Computed values

Si hopping along Si³⁺-O-Si³⁺ at a Si(110)/SiO2 interface, model B (across 27: Si-O-Si 138°) by HSE06 (CP2K, on relaxed structures) -> formation energy with respect to the atom in crystalline silicon 1.91 eV